Calculated properties

Q: What does HSE06 on r²SCAN geometries give for a Ga atom (neighbours O at 1.81, 1.81, 1.82 and 1.96 Å; nearest metal Ga at 3.10 Å; 3.5 Å from the defect) at an O vacancy with one H 3.0 Å away (charge 0; as H on metal; the missing O was bonded to 3 Ga; the metals nearest to the vacant site are Ga at 1.6 Å, Ga at 1.8 Å, Ga at 2.2 Å, Ga at 3.5 Å and Ga at 3.5 Å) in amorphous In-Ga mixed oxide with a molar In-to-Ga ratio of 1:5 (remark: a learned potential made the glass; this form is never the stable one in HSE06)?
A: The net s spin on the atom (in its PAW sphere) is 0.003 electrons, the net p spin on the atom (in its PAW sphere) is 0.005 electrons and the net d spin on the atom (in its PAW sphere) is 0.001 electrons.

Q: What does r2SCAN meta-GGA give for an O atom (neighbours Ga at 1.85 Å (which has 2 O), Ga at 1.90 Å (5 O), Ga at 1.95 Å (6 O); 2.85 Å from the defect) at an O vacancy holding one H (charge 0; as H on metal; the missing O was bonded to 3 Ga; nearest metals Ga at 1.9 Å, Ga at 2.2 Å, Ga at 2.3 Å, Ga at 3.0 Å and Ga at 3.5 Å) in am-Ga₂O₃ (remark: a learned potential made the glass; this form is never the stable one in HSE06)?
A: The net s spin on the atom (in its PAW sphere) is 0.010 electrons and the net p spin on the atom (in its PAW sphere) is 0.069 electrons.

Q: What does r2SCAN meta-GGA give for an O atom (neighbours Ga at 1.84 Å (which has 2 O), Ga at 1.94 Å (5 O), In at 2.18 Å (6 O); 2.68 Å from the defect) at an O vacancy holding one H (charge 0; as H on metal; the missing O was bonded to 1 In, 1 Ga and 1 Zn; nearest metals Ga at 1.3 Å, Zn at 2.2 Å, In at 2.3 Å, In at 3.1 Å and Ga at 3.5 Å) in amorphous InGaZnO₄ cooled from the melt at 270 K/ps (remark: a learned potential made the glass; it may ionize in a larger cell; this form is never the stable one in HSE06)?
A: The net s spin on the atom (in its PAW sphere) is 0.005 electrons and the net p spin on the atom (in its PAW sphere) is 0.060 electrons.

Q: What does r2SCAN meta-GGA give for an In atom (neighbours O at 2.09, 2.10 and 2.13 Å; nearest metal Ga at 3.29 Å; 1.86 Å from the defect) with the most spin in its sphere at an O vacancy holding one H (charge 0; as H on metal; the missing O was bonded to 3 In and 1 Zn; nearest metals In at 1.9 Å, In at 2.4 Å, Zn at 2.5 Å, In at 2.6 Å and Zn at 3.6 Å) in amorphous InGaZnO_x (In/Ga/Zn molar ratio 4/2/3) (remark: a learned potential made the glass; it may ionize in a larger cell; this form is never the stable one in HSE06)?
A: The net s spin on the atom (in its PAW sphere) is 0.206 electrons, the net p spin on the atom (in its PAW sphere) is 0.094 electrons and the net d spin on the atom (in its PAW sphere) is -0.006 electrons.

Task: estimate the LAK on r²SCAN geometries result for an O atom (neighbours Ga at 1.83 Å (which has 3 O), Ga at 1.88 Å (4 O), In at 2.47 Å (6 O); 3.23 Å from the defect) at an O vacancy (charge +1; the missing O was bonded to 1 In and 2 Ga; nearest metals Ga at 1.8 Å, In at 2.0 Å, Ga at 2.2 Å, Zn at 3.0 Å and In at 3.2 Å) in amorphous InGaZnO_x (In/Ga/Zn molar ratio 2/3/1) (remark: a learned potential made the glass; this form is never the stable one in HSE06).
Answer: net s spin on the atom (in its PAW sphere) 0.005 electrons and net p spin on the atom (in its PAW sphere) 0.053 electrons

Task: estimate the LAK on r²SCAN geometries result for an H atom (neighbours In at 1.78 Å (which has 4 O); nearest O at 2.45 and 2.47 Å) at an O vacancy with one H 2.7 Å away (charge 0; as H on metal; the missing O was bonded to 2 In and 2 Zn; the metals nearest to the vacant site are In at 2.0 Å, Zn at 2.0 Å, In at 2.2 Å, Zn at 2.7 Å and Ga at 3.6 Å) in amorphous In-Ga-Zn oxide (In:Ga:Zn = 5:1:6) (remark: a learned potential made the glass; this form is never the stable one in HSE06).
Answer: net s spin on the atom (in its PAW sphere) 0.016 electrons

Task: estimate the LAK on r²SCAN geometries result for a Zn atom (neighbours O at 1.88, 1.92 and 2.03 Å; nearest metal Zn at 2.64 Å; 1.77 Å from the defect) at an O vacancy with one H 2.3 Å away (charge 0; as H on metal; the missing O was bonded to 1 In and 3 Zn; the metals nearest to the vacant site are Zn at 1.7 Å, Zn at 1.8 Å, Zn at 1.8 Å, In at 2.3 Å and Ga at 3.6 Å) in amorphous In-Ga-Zn oxide (In:Ga:Zn = 1:1:4) (remark: a learned potential made the glass; it may ionize in a larger cell; this form is never the stable one in HSE06).
Answer: net s spin on the atom (in its PAW sphere) 0.028 electrons, net p spin on the atom (in its PAW sphere) 0.048 electrons and net d spin on the atom (in its PAW sphere) 0.014 electrons

Task: estimate the r2SCAN meta-GGA result for a Ga atom (neighbours O at 1.83, 1.89 and 1.89 Å; nearest metal Zn at 2.73 Å; 1.82 Å from the defect) with the most spin in its sphere at an O vacancy holding one H (charge 0; as H on metal; the missing O was bonded to 2 Ga and 1 Zn; nearest metals Ga at 1.8 Å, Ga at 1.8 Å, Zn at 1.9 Å, Zn at 3.3 Å and Zn at 3.4 Å) in amorphous Ga-Zn mixed oxide with a molar Ga-to-Zn ratio of 1:5 (remark: a learned potential made the glass; it may ionize in a larger cell; this form is never the stable one in HSE06).
Answer: net s spin on the atom (in its PAW sphere) 0.148 electrons, net p spin on the atom (in its PAW sphere) 0.128 electrons and net d spin on the atom (in its PAW sphere) 0.000 electrons

Q: What does HSE06 on r²SCAN geometries give for a Ga atom (neighbours O at 1.92, 1.92, 1.94 and 2.04 Å; H at 1.67 Å; nearest metal Ga at 2.72 Å; 1.67 Å from the defect) at an O vacancy holding one H (charge 0; as H on metal; the missing O was bonded to 2 Ga and 2 Zn; nearest metals Ga at 1.8 Å, Ga at 2.0 Å, Zn at 2.1 Å, Zn at 2.7 Å and Zn at 2.8 Å) in amorphous Ga-Zn oxide (Ga:Zn = 2:1) (remark: a learned potential made the glass; this form is never the stable one in HSE06)?
A: The net s spin on the atom (in its PAW sphere) is -0.004 electrons, the net p spin on the atom (in its PAW sphere) is 0.008 electrons and the net d spin on the atom (in its PAW sphere) is 0.012 electrons.

Task: estimate the LAK on r²SCAN geometries result for an In atom (neighbours O at 2.06, 2.13, 2.17, 2.22 and 2.24 Å; H at 2.27 Å; nearest metal Ga at 3.18 Å; 2.27 Å from the defect) at an O vacancy holding one H (charge 0; as H on metal; the missing O was bonded to 3 Ga; nearest metals Ga at 1.6 Å, Ga at 1.9 Å, Ga at 2.3 Å, In at 3.3 Å and In at 3.7 Å) in amorphous In-Ga mixed oxide with a molar In-to-Ga ratio of 1:2 (remark: a learned potential made the glass; it may ionize in a larger cell; this form is never the stable one in HSE06).
Answer: net s spin on the atom (in its PAW sphere) 0.006 electrons, net p spin on the atom (in its PAW sphere) 0.008 electrons and net d spin on the atom (in its PAW sphere) 0.004 electrons

Q: What does LAK on r²SCAN geometries give for an In atom (neighbours O at 2.13, 2.17, 2.25 and 2.34 Å; nearest metal Ga at 3.32 Å; 3.38 Å from the defect) with the most spin in its sphere at an O vacancy holding one H (charge 0; as H on metal; the missing O was bonded to 1 In and 2 Ga; nearest metals In at 2.1 Å, Ga at 2.1 Å, Ga at 2.2 Å, Ga at 3.1 Å and In at 3.4 Å) in amorphous In-Ga mixed oxide with a molar In-to-Ga ratio of 1:1 (remark: a learned potential made the glass; this form is never the stable one in HSE06)?
A: The net s spin on the atom (in its PAW sphere) is 0.201 electrons, the net p spin on the atom (in its PAW sphere) is 0.090 electrons and the net d spin on the atom (in its PAW sphere) is -0.004 electrons.

Q: What does LAK on r²SCAN geometries give for an O atom (neighbours In at 2.09 Å (which has 4 O), In at 2.10 Å (5 O), In at 2.14 Å (6 O); 2.94 Å from the defect) at an O vacancy with one H 3.3 Å away (charge 0; as H on metal; the missing O was bonded to 1 Ga and 3 Zn; the metals nearest to the vacant site are Ga at 1.7 Å, In at 1.9 Å, Zn at 2.2 Å, Ga at 3.3 Å and In at 3.8 Å) in amorphous In-Ga-Zn oxide (In:Ga:Zn = 3:2:1) (remark: a learned potential made the glass; this form is never the stable one in HSE06)?
A: The net s spin on the atom (in its PAW sphere) is 0.008 electrons and the net p spin on the atom (in its PAW sphere) is 0.068 electrons.

Q: What does HSE06 on r²SCAN geometries give for an In atom (neighbours O at 2.10, 2.12, 2.13, 2.14 and 2.37 Å; nearest metal In at 3.11 Å; 2.0 Å from the defect) with the most spin in its sphere at an O vacancy with one H 3.6 Å away (charge 0; as H on metal; the missing O was bonded to 4 In; the metals nearest to the vacant site are In at 2.0 Å, In at 2.2 Å, In at 2.4 Å, In at 2.5 Å and In at 3.5 Å) in amorphous In-Zn mixed oxide with a molar In-to-Zn ratio of 5:1 (remark: a learned potential made the glass; it may ionize in a larger cell; this form is never the stable one in HSE06)?
A: The net s spin on the atom (in its PAW sphere) is 0.056 electrons, the net p spin on the atom (in its PAW sphere) is 0.039 electrons and the net d spin on the atom (in its PAW sphere) is 0.011 electrons.

Q: What does LAK on r²SCAN geometries give for an In atom (neighbours O at 2.07, 2.15, 2.22 and 2.23 Å; nearest metal Zn at 3.12 Å; 2.8 Å from the defect) with the most spin in its sphere at an O vacancy holding one H (charge 0; as H on metal; the missing O was bonded to 3 In; nearest metals In at 2.0 Å, In at 2.3 Å, Zn at 2.8 Å, In at 2.8 Å and Zn at 3.2 Å) in amorphous In-Zn mixed oxide with a molar In-to-Zn ratio of 1:1 (remark: a learned potential made the glass; it may ionize in a larger cell; this form is never the stable one in HSE06)?
A: The net s spin on the atom (in its PAW sphere) is 0.101 electrons, the net p spin on the atom (in its PAW sphere) is 0.065 electrons and the net d spin on the atom (in its PAW sphere) is 0.008 electrons.

Task: estimate the LAK on r²SCAN geometries result for an In atom (neighbours O at 2.14, 2.19, 2.23 and 2.42 Å; nearest metal Zn at 3.07 Å; 2.22 Å from the defect) with the most spin in its sphere at an O vacancy holding one H (charge 0; as H on metal; the missing O was bonded to 3 In; nearest metals In at 2.1 Å, In at 2.2 Å, In at 2.8 Å, In at 3.5 Å and Zn at 3.6 Å) in amorphous In-Zn mixed oxide with a molar In-to-Zn ratio of 1:5 (remark: a learned potential made the glass; it may ionize in a larger cell; this form is never the stable one in HSE06).
Answer: net s spin on the atom (in its PAW sphere) 0.211 electrons, net p spin on the atom (in its PAW sphere) 0.084 electrons and net d spin on the atom (in its PAW sphere) -0.004 electrons

Task: estimate the r2SCAN meta-GGA result for a Zn atom (neighbours O at 1.89, 1.91 and 1.92 Å; nearest metal Zn at 2.82 Å; 2.14 Å from the defect) at an O vacancy holding one H (charge 0; as H on metal; the missing O was bonded to 1 Ga and 3 Zn; nearest metals Zn at 1.7 Å, Zn at 2.0 Å, Zn at 2.1 Å, Ga at 2.2 Å and Zn at 3.3 Å) in amorphous Ga-Zn mixed oxide with a molar Ga-to-Zn ratio of 1:2 (remark: a learned potential made the glass; this form is never the stable one in HSE06).
Answer: net s spin on the atom (in its PAW sphere) 0.015 electrons, net p spin on the atom (in its PAW sphere) 0.027 electrons and net d spin on the atom (in its PAW sphere) 0.019 electrons

Q: What does r2SCAN meta-GGA give for a Ga atom (neighbours O at 1.85, 1.85, 1.86 and 1.92 Å; nearest metal Ga at 3.00 Å; 2.15 Å from the defect) at an O vacancy with one H 2.3 Å away (charge 0; as H on metal; the missing O was bonded to 3 Ga; the metals nearest to the vacant site are Ga at 1.8 Å, Ga at 2.0 Å, Ga at 2.2 Å, Ga at 3.1 Å and Zn at 3.4 Å) in amorphous Ga-Zn mixed oxide with a molar Ga-to-Zn ratio of 5:1 (remark: a learned potential made the glass; this form is never the stable one in HSE06)?
A: The net s spin on the atom (in its PAW sphere) is 0.002 electrons, the net p spin on the atom (in its PAW sphere) is 0.010 electrons and the net d spin on the atom (in its PAW sphere) is 0.008 electrons.

Task: estimate the LAK on r²SCAN geometries result for an O atom (neighbours Ga at 1.88 Å (which has 4 O), Ga at 1.91 Å (3 O), Zn at 2.01 Å (4 O); 5.33 Å from the defect) at an O vacancy holding one H (charge 0; as H on metal; the missing O was bonded to 2 Ga and 1 Zn; nearest metals Ga at 1.5 Å, Zn at 2.0 Å, In at 3.0 Å, Zn at 3.2 Å and Zn at 3.3 Å) in amorphous InGaZnO_x (In/Ga/Zn molar ratio 1/1/2) (remark: a learned potential made the glass; this form is never the stable one in HSE06).
Answer: net s spin on the atom (in its PAW sphere) 0.011 electrons and net p spin on the atom (in its PAW sphere) 0.050 electrons

Task: estimate the LAK on r²SCAN geometries result for a Zn atom (neighbours O at 1.92, 1.98 and 1.99 Å; H at 1.63 Å; nearest metal Zn at 2.71 Å; 1.63 Å from the defect) at an O vacancy holding one H (charge 0; as H on metal; the missing O was bonded to 1 In and 3 Zn; nearest metals Zn at 2.0 Å, Zn at 2.3 Å, Zn at 2.3 Å, In at 2.4 Å and Zn at 2.7 Å) in amorphous In-Zn mixed oxide with a molar In-to-Zn ratio of 1:2 (remark: a learned potential made the glass; it may ionize in a larger cell; this form is never the stable one in HSE06).
Answer: net s spin on the atom (in its PAW sphere) 0.003 electrons, net p spin on the atom (in its PAW sphere) 0.006 electrons and net d spin on the atom (in its PAW sphere) 0.002 electrons

Q: What does LAK on r²SCAN geometries give for an O atom (neighbours Zn at 1.85 Å (which has 3 O), In at 2.07 Å (4 O), Zn at 2.16 Å (4 O), Zn at 2.18 Å (5 O); 3.18 Å from the defect) at an O vacancy holding one H (charge 0; as H on metal; the missing O was bonded to 2 Ga and 2 Zn; nearest metals Ga at 1.8 Å, Ga at 2.1 Å, Zn at 2.5 Å, Zn at 2.9 Å and Zn at 2.9 Å) in amorphous InGaZnO_x (In/Ga/Zn molar ratio 1/3/6) (remark: a learned potential made the glass; this form is never the stable one in HSE06)?
A: The net s spin on the atom (in its PAW sphere) is 0.005 electrons and the net p spin on the atom (in its PAW sphere) is 0.080 electrons.

Task: estimate the LAK on r²SCAN geometries result for a Zn atom (neighbours O at 1.91, 1.98, 1.99 and 2.32 Å; nearest metal Ga at 2.91 Å; 4.74 Å from the defect) at an O vacancy with one H 2.4 Å away (charge 0; as H on metal; the missing O was bonded to 2 In, 1 Ga and 1 Zn; the metals nearest to the vacant site are In at 2.0 Å, In at 2.0 Å, In at 2.6 Å, In at 3.3 Å and Ga at 3.5 Å) in amorphous In-Ga-Zn oxide (In:Ga:Zn = 5:1:3) (remark: a learned potential made the glass; the structure isn't a minimum in HSE06; it may ionize in a larger cell; this form is never the stable one in HSE06).
Answer: net s spin on the atom (in its PAW sphere) 0.009 electrons, net p spin on the atom (in its PAW sphere) 0.004 electrons and net d spin on the atom (in its PAW sphere) -0.001 electrons

Task: estimate the LAK on r²SCAN geometries result for a Ga atom (neighbours O at 1.82, 1.85 and 1.86 Å; nearest metal Ga at 3.04 Å; 1.83 Å from the defect) with the most spin in its sphere at an O vacancy with one H 3.6 Å away (charge 0; as H on metal; the missing O was bonded to 1 Ga and 3 Zn; the metals nearest to the vacant site are Zn at 1.4 Å, Ga at 1.8 Å, Ga at 3.2 Å, Zn at 3.4 Å and Ga at 3.6 Å) in amorphous In-Ga-Zn oxide (In:Ga:Zn = 1:3:2) (remark: a learned potential made the glass; this form is never the stable one in HSE06).
Answer: net s spin on the atom (in its PAW sphere) 0.082 electrons, net p spin on the atom (in its PAW sphere) 0.097 electrons and net d spin on the atom (in its PAW sphere) 0.006 electrons

Task: estimate the HSE06 on r²SCAN geometries result for an H atom (neighbours In at 1.79 Å (which has 5 O), In at 1.98 Å (5 O); nearest O at 2.47 and 2.52 Å) at an O vacancy with one H 3.8 Å away (charge 0; as H on metal; the missing O was bonded to 2 In and 1 Zn; the metals nearest to the vacant site are Zn at 1.6 Å, Ga at 1.8 Å, Zn at 2.2 Å, Zn at 3.1 Å and In at 3.1 Å) in amorphous In-Ga-Zn oxide (In:Ga:Zn = 2:1:2) (remark: a learned potential made the glass; this form is never the stable one in HSE06).
Answer: net s spin on the atom (in its PAW sphere) 0.002 electrons

Q: What does HSE06 on r²SCAN geometries give for an In atom (neighbours O at 2.07, 2.08, 2.12, 2.24 and 2.34 Å; nearest metal Zn at 3.00 Å; 2.47 Å from the defect) at an O vacancy with one H 3.5 Å away (charge 0; as H on metal; the missing O was bonded to 2 In, 1 Ga and 1 Zn; the metals nearest to the vacant site are Zn at 1.9 Å, In at 1.9 Å, Zn at 2.7 Å, In at 2.7 Å and In at 3.5 Å) in amorphous InGaZnO_x (In/Ga/Zn molar ratio 4/1/1) (remark: a learned potential made the glass; it may ionize in a larger cell; this form is never the stable one in HSE06)?
A: The net s spin on the atom (in its PAW sphere) is 0.002 electrons, the net p spin on the atom (in its PAW sphere) is 0.002 electrons and the net d spin on the atom (in its PAW sphere) is 0.001 electrons.